Simulation summary

Li2Ir (space group P6/mmm), spin-orbit: if heavy by the bands' velocities (r²SCAN, with PBEsol's spin-orbit correction) → plasma frequency (r2SCAN, with any SOC correction) 6.57 eV
hexagonal Re$_2$C (space group P6$_3$/mmc, No. 194), (10$\bar{1}$1) facet by r²SCAN+rVV10 → E$_{surf}$ 3.46 J m-2
Pd2PtS3 (space group P-4m2), temperature: 300 by Boltzmann equation in PET-MAD, on a structure that the potential relaxed and DFT didn't → MLIP-BTE ⟨κ$_{lat}$⟩ at room temperature 30.63 W m-1 K-1, MLIP-BTE lattice thermal conductivity κ$_L$ in the best-conducting direction at room temperature 36.64 W m-1 K-1, lattice thermal conductivity along the least conductive direction at room temperature (BTE, machine-learned potential) 18.61 W m-1 K-1, ratio of κ$_L$ along the most conductive direction to that along the least conductive at room temperature (Boltzmann transport, ML interatomic potential) 1.97, κ$_L$,avg (300 K, isotopically pure, BTE, MLIP) 32.82 W m-1 K-1, mean ratio of phonon linewidth to phonon frequency at room temperature from the Boltzmann equation with MLIP force constants 0.36 %
rock-salt YTe by r²SCAN → formation enthalpy -1.52 eV/atom
Li2Hg (space group P6222), (11-22) surface by r²SCAN → electron work function 3.27 eV
tetragonal Mg$_4$HgZn$_3$Te$_8$ (space group P$\bar{4}$, No. 81) by r²SCAN+rVV10 → ρ 4.99 g cm⁻³, energy above the lowest-energy combination of other phases 17 meV atom⁻¹, cohesive energy (E$_{coh}$) 2.79 eV/atom
tetragonal AgZn$_2$GaSe$_4$ (space group I$\bar{4}$2m, No. 121) by HSE06 → calculated bandgap 1.84 eV
tetragonal Si$_2$B (space group I4$_1$/amd, No. 141) by r²SCAN → magnetization M 0.00 μB per atom
wurtzite MgTe (space group P63mc) by r²SCAN+rVV10 with the gap of HSE06, with independent particles → maximum principal long-wavelength index of refraction 2.29, single-oscillator energy E$_0$ 5.8 eV
scheelite-type YAsO$_4$ by r²SCAN → lattice thermal conductivity along the most conductive direction at room temperature (BTE, r2SCAN) 13.05 W m-1 K-1, ratio of lattice thermal conductivity to coefficient of linear thermal expansion at room temperature (r2SCAN) 1.70 MW/m
orthorhombic Nb$_2$Ni (space group Fmmm, No. 69), (111) facet, spin polarization neglected by r²SCAN → E$_{surf}$ 2.60 J m-2
cubic ordered Mg$_{0.75}$Hg$_{0.25}$Te (space group P$\bar{4}$3m, No. 215) by HSEsol → high-frequency dielectric constant 6.15, wavenumber of the lowest optical phonon at the Γ point 35 cm^-1, maximum zone-center phonon frequency with LO-TO splitting 286 cm^-1
rhombohedral TlScSe$_2$ (space group R$\bar{3}$m, No. 166) by HSE06 → volume per atom 26.2 Å^3/atom
orthorhombic Cs$_2$Cu$_2$GeO$_4$ (space group Fddd, No. 70) by r²SCAN+U → ρ 4.16 g cm⁻³, energy above the lowest-energy combination of other phases 61 meV atom⁻¹
orthorhombic Au$_6$Ge$_5$S$_9$ (space group P222$_1$, No. 17) by r²SCAN+rVV10 → ρ 6.92 g cm⁻³, energy above the lowest-energy combination of other phases 88 meV atom⁻¹, cohesive energy (E$_{coh}$) 3.72 eV/atom, electronic DOS g(E$_F$) 0.16 per eV per atom
SrCuBS4 (space group P42/mnm) by HSE06 → calculated E$_g$^dir 1.15 eV
LaMg5Sb9Se9S11 (space group Cm), (10-1) surface by r²SCAN → E$_{surf}$ 0.21 J m-2
cubic MoRuGe (space group F$\bar{4}$3m, No. 216), (211) facet by r²SCAN → E$_{surf}$ 2.28 J m-2
rhombohedral Al$_2$C (space group R$\bar{3}$m, No. 166) by r²SCAN → ρ 2.97 g cm⁻³, energy above the lowest-energy combination of other phases 275 meV atom⁻¹, cohesive energy (E$_{coh}$) 4.83 eV/atom, electronic DOS g(E$_F$) 0.24 per eV per atom
monoclinic TiO(NO$_3$)$_2$ (space group P2$_1$/m, No. 11) by HSE06 → calculated bandgap 4.17 eV
hexagonal Ta$_2$Mo$_4$C$_3$N$_3$ (space group P$\bar{6}$2m, No. 189) by r²SCAN → volume per atom 10.5 Å^3/atom
orthorhombic Cu$_2$SiSe$_2$S (space group Cmc2$_1$, No. 36) by r²SCAN → volume per atom 19.5 Å^3/atom
orthorhombic Tl$_3$VO$_4$ (space group Imm2, No. 44) by r²SCAN+rVV10 → ρ 8.01 g cm⁻³, energy above the lowest-energy combination of other phases -29 meV atom⁻¹, cohesive energy (E$_{coh}$) 4.61 eV/atom
tetragonal NbVO$_5$ (space group P4/n, No. 85), temperature: 300 by Boltzmann equation in PET-MAD, on a structure that the potential relaxed and DFT didn't → relative coherence contribution to the lattice thermal conductivity at room temperature (BTE, machine-learned potential) 8.62 %, MLIP-BTE ratio of four-phonon to total scattering for heat-conducting modes at room temperature 12.7 %, phonon mean-free-path at a normalised accumulated thermal conductivity of 0.5 at room temperature (Peierls–Boltzmann equation, ML interatomic potential) 18.4 nm, lattice thermal conductivity along the a axis at room temperature from the Boltzmann transport equation with a machine learning interatomic potential 5.39 W m-1 K-1, bb component of the lattice thermal conductivity tensor at room temperature (BTE with MLIP force constants) 5.39 W m-1 K-1, MLIP-based BTE lattice thermal conductivity along c at room temperature 3.03 W m-1 K-1